One He atom in amorphous phase of Nb₂O₅ (at the minimum-energy site of one simulation cell, centre 2.77 Å from the closest atom of the guest-free glass, closest contact He···O = 2.80 Å) was studied in PBE0-D3(BJ) on r2SCAN+rVV10 geometries (remark: not checked against measurements; a learned potential made the glass), where its insertion energy (from the gas phase, negative when bound) equals -0.04 eV.
Substitutional Ti (Ti_Cu) in copper (space group Fm3̄m) was studied in r2SCAN (remark: not checked against measurements), where its dissolution energy of Ti, referenced to bulk Ti equals 0.16 eV.
The V_B–O complex in titanium diboride (space group P6/mmm) (O coordinated by 1 B, vacancy formation energy included, O referenced to gas-phase O₂ and removed B to elemental B) was studied in r2SCAN+rVV10 on rescaled r2SCAN geometries (remark: not checked against measurements), where its heat of solution without zero-point correction equals 2.38 eV and its energy of solution corrected for zero-point vibrations using r2SCAN frequencies equals 2.43 eV.
One Xe atom in amorphous Si₄₂C₁₀O₆₄ cell representing H-free SiOC with 9 at.% C (at the minimum-energy site of one simulation cell, centre 3.45 Å from the closest atom of the guest-free glass, closest contact Xe···O = 3.46 Å) was studied in r2SCAN on r2SCAN+rVV10 geometries (remark: not checked against measurements; the glass is a bond-switching model), where its insertion energy (from the gas phase, negative when bound) equals -0.07 eV.
Within optB86b-vdW on r2SCAN geometries, a Ge-for-Si substitution (Ge_Si) in molybdenum disilicide (space group I4/mmm) (remark: not checked against measurements; may not be converged with the cell's size) is found to have a defect formation energy of dissolved Ge, chemical potentials fixed by bulk Ge and bulk Si of 0.60 eV.
Within r2SCAN on r2SCAN+rVV10 geometries, one Xe atom in hydrogenated amorphous silicon carbonitride (SiCN:H) with 39% H (modelled as Si36N22C28H54) (at one cell's lowest site, centred 2.96 Å from the nearest atom of the undisturbed glass, closest contact Xe to H 3.05 Å) (remark: not checked against measurements; the glass is a bond-switching model) is found to have an insertion energy (from the gas phase, negative when bound) of -0.04 eV.
an extra Zn atom in porous OSG (SiCOH) with CH3:Si = 2:3 (charge state +2, E_F at midgap, averaged over the lowest-energy site of each cell) was studied in HSE06 on r2SCAN geometries (remark: not checked against measurements; the glass is a bond-switching model), where its solution energy with a gas-phase Zn atom as reference equals 1.83 eV.
an extra Zn atom in amorphous MgAl2O4 (charge 0, mean over cells' lowest sites) was studied in PBEsol on r2SCAN geometries (remark: not checked against measurements; a learned potential made the glass), where its dissolution energy relative to bulk Zn equals 1.79 eV and its solution energy with a gas-phase Zn atom as reference equals 0.21 eV.
A Ru-for-Ta substitution (Ru_Ta) in tantalum disilicide (space group P6₂22) was studied in optB86b-vdW on r2SCAN geometries (remark: not checked against measurements), where its defect formation energy of dissolved Ru, chemical potentials fixed by bulk Ru and bulk Ta equals 0.74 eV.
One Ar atom in amorphous phase of HfO₂ (at the minimum-energy site of one simulation cell, centre 2.24 Å from the closest atom of the guest-free glass, closest contact Ar···O = 2.58 Å) was studied in r2SCAN+rVV10 (remark: not checked against measurements; a learned potential made the glass), where its insertion energy (from the gas phase, negative when bound) equals 1.42 eV and its E_sol(with ZPE) − E_sol(without ZPE) equals 0.03 eV.
Within RPBE on r2SCAN geometries, a Ni-for-N substitution (Ni_N) in dimolybdenum nitride (space group I4₁/amd) (remark: not checked against measurements; the host's order may not be its lowest; the perfect host can distort, which makes this less sure; the ideal crystal is unstable in this method) is found to have a dissolution energy of Ni with bulk Ni and N₂ as reference states of 3.16 eV.
Co on Nb's site in Nb2N (space group P-31m) (rich limits set by the pure elements or spontaneous vacancies, ignoring other compounds) was studied in RPBE on r2SCAN geometries (remark: not checked against measurements), where its solution energy of Co under Nb-rich conditions, relative to bulk Co equals 2.28 eV and its solution energy of Co under N-rich conditions, relative to bulk Co equals 1.06 eV.
An Al-for-C substitution (Al_C) in tantalum hemicarbide (space group P3̄m1) was studied in optB86b-vdW on r2SCAN geometries (remark: not checked against measurements), where its solution energy of Al relative to bulk Al and diamond equals 6.42 eV.
Within r2SCAN, a W-for-vanadium substitution (W_V) in divanadium nitride (space group P3̄1m) (Δμ_i ≤ 0 and vacancy E_f ≥ 0 as the only bounds on the rich limits, no limits from other compounds) (remark: not checked against measurements) is found to have a solution energy of W under V-rich conditions, relative to bulk W of 1.43 eV and a solution energy of W under N-rich conditions, relative to bulk W of -0.21 eV.
Within rev-vdW-DF2 on r2SCAN+rVV10 geometries, one Kr atom in sp²-hybridized amorphous BN (at the minimum-energy site of one simulation cell, centre 2.87 Å from the closest atom of the guest-free glass, closest contact Kr···N = 3.05 Å) (remark: not checked against measurements; the glass is a bond-switching model) is found to have an insertion energy (from the gas phase, negative when bound) of 0.07 eV.
An O interstitial defect (Oᵢ) in titanium (space group P6₃/mmc) (lowest-energy site, O coordinated by 6 Ti, O from H₂O with H₂ released) was studied in PBEsol on rescaled r2SCAN geometries (remark: the same calculation in r2SCAN missed its lab check on heats of solution), where its heat of solution without zero-point correction equals -3.20 eV and its energy of solution corrected for zero-point vibrations using r2SCAN frequencies equals -3.41 eV.
Within PBE0-D3(BJ) on r2SCAN+rVV10 geometries, one H2O molecule in 7 at.% F-doped silica glass (SiOF) modeled as Si₃₆F₈O₆₈ (at the minimum-energy site of one simulation cell, centre 2.63 Å from the closest atom of the guest-free glass, closest contact H···O = 2.01 Å) (remark: not checked against measurements; the glass is a bond-switching model) is found to have an insertion energy (from the gas phase, negative when bound) of -0.44 eV.
Substitutional Ru (Ru_Os) in osmium (space group P6₃/mmc) was studied in r2SCAN (remark: not checked against measurements), where its dissolution energy of Ru, referenced to bulk Ru equals -0.03 eV.
Within optB86b-vdW on r2SCAN geometries, Ni on Al's site in RuAl (space group Pm-3m) (rich limits set by the pure elements or spontaneous vacancies, ignoring other compounds) (remark: not checked against measurements) is found to have a solution energy of Ni under Ru-rich conditions, relative to bulk Ni of 0.56 eV and a solution energy of Ni under Al-rich conditions, relative to bulk Ni of 1.81 eV.
One CO molecule in porous methylated silica glass (SiCOH) containing two CH3 groups per three Si (modeled by Si₂₇C₁₈O₄₅H₅₄) (at the minimum-energy site of one simulation cell, centre 2.81 Å from the closest atom of the guest-free glass, closest contact C···H = 2.84 Å) was studied in rev-vdW-DF2 on r2SCAN+rVV10 geometries (remark: not checked against measurements; the glass is a bond-switching model), where its insertion energy (from the gas phase, negative when bound) equals -0.22 eV.
Within RPBE on r2SCAN geometries, a Si-for-Hf substitution (Si_Hf) in hafnium nitride (space group Fm3̄m) (Δμ_i ≤ 0 and vacancy E_f ≥ 0 as the only bounds on the rich limits, no limits from other compounds) (remark: not checked against measurements) is found to have a solution energy of Si under Hf-rich conditions, relative to bulk Si of 4.13 eV and a solution energy of Si under N-rich conditions, relative to bulk Si of 3.36 eV.
Within RPBE on r2SCAN geometries, a Mn-for-Ti substitution (Mn_Ti) in TiAlN₂ (space group I4₁/amd) (atomically ordered alloy) (remark: not checked against measurements) is found to have a defect formation energy of dissolved Mn, chemical potentials fixed by bulk Mn and bulk Ti of 2.75 eV.
One Ar atom in amorphous phase of Si₃N₄ (at the minimum-energy site of one simulation cell, centre 2.66 Å from the closest atom of the guest-free glass, closest contact Ar···N = 2.79 Å) was studied in r2SCAN+rVV10 (remark: not checked against measurements; a learned potential made the glass), where its insertion energy (from the gas phase, negative when bound) equals 0.96 eV and its E_sol(with ZPE) − E_sol(without ZPE) equals 0.04 eV.
Within optB86b-vdW on r2SCAN geometries, a W-for-Ta substitution (W_Ta) in tantalum nitride (space group P6̄m2) (remark: not checked against measurements) is found to have a defect formation energy of dissolved W, chemical potentials fixed by bulk W and bulk Ta of 1.60 eV.